Computed values

According to r2SCAN+rVV10, a substrate-free HfO2 film 6 cation layers thick, cut parallel to the (001) plane of the tetragonal P42/nmc crystal (Miller indices referred to a 3.6 × 3.6 × 5.2 Å cell, under -1.5% biaxial strain, clean surfaces) (remark: not checked against measurements; it may have no barrier to the lower form; only metastable) has an in-plane surface stress τ in the direction of the 4.97 Å cell vector (positive in tension) of 3.26 N/m, a surface stress in the in-plane direction orthogonal to the 4.97 Å edge of the surface cell (positive values tensile) of 3.26 N/m and a magnitude of the surface stress f_xy (x along the 4.97 Å cell edge) of 6.29 N/m.